## Li2Be(CO3)2 [R3]
hybrid DFT (HSE06) results
calculated least direct gap: 5.09 eV